Computed values

We ran DFT-LDA on MgSbF5 in P21/c and found that its m$_e$* is 0.88 m₀.

We ran DFT (PBE) on Ga$_5$AlP$_5$As in Cm (at 1 GPa) (remark: doubtful) and found that its m$_e$* is 0.24 m₀.

When Pb2ScNbO6 in Amm2 is calculated with DFT (PBE) (remark: doubtful), the m$_e$* is 0.90 m₀.

When magnesium titanate (MgTiO$_3$) in P4mm (at 10 GPa) is calculated with PBE+U, the m$_e$* is 0.46 m₀.

When 3R-molybdenum disulfide in R3m (+1.5% shear strain between [0001] and [11-20]) is calculated with GFN1-xTB (tight binding) (remark: doubtful: it relaxed to a cell whose proportions differ from the given one's by over 8%), the m$_e$* is 0.79 m₀. Measurements on MoS2 (P63/mmc) find an electron mass of 0.85 m_e (approximate, electron-doped surface layer, density of order 1e13 cm-2, ARPES).

When Sr$_2$TiSnO$_6$ in P4/m is calculated with PW91, the m$_e$* is 0.45 m₀.

We ran r2SCAN meta-GGA on K2NiF4-type strontium orthostannate in I4/mmm (+2% biaxial strain in the (001) plane, other dimensions held) and found that its m$_e$* is 0.36 m₀.

We ran DFT (PBE) on Zn$_4$InGaO$_7$ in P6$_3$/mmc (+2.4% biaxial strain in the (0001) plane, other dimensions held) and found that its m$_e$* is 0.15 m₀.